DFT results

LAK on r²SCAN geometries run on non-crystalline InGaZnO4, O atom (bonded to 2 In, 1 Ga and 1 Zn; 2.91 Å from the defect) at an O vacancy (charge 0; the missing O was bonded to 2 In and 1 Zn; nearest metals In at 1.7 Å, In at 2.0 Å, Zn at 2.6 Å, Ga at 3.4 Å and Ga at 3.7 Å) (remark: such values missed their lab check; a learned potential made the glass) finished: ¹⁷O quadrupolar coupling constant C_Q = 2.70 MHz